Computed values

Q: What does LAK on r2SCAN geometries give for an H atom (of a hydroxyl; nearest O at 0.976 and 1.93 Å; its O has Zn at 2.00 Å (which has 4 O), In at 2.17 Å (3 O)) at interstitial H (charge -1; as a hydroxyl; nearest metals In at 2.6 Å, Zn at 2.6 Å, Ga at 2.7 Å, Ga at 2.8 Å and In at 3.0 Å) in amorphous InGaZnO4 (remark: such values missed their lab check, which had only other elements; a learned potential made the glass; metals trap two of the electrons, and in HSE06 such forms are almost never as stable as charge +1; includes a lasting rearrangement of the glass)?
A: The electric quadrupole coupling constant C_Q of the ²H nucleus is 0.259 MHz and the quadrupolar asymmetry is 0.08.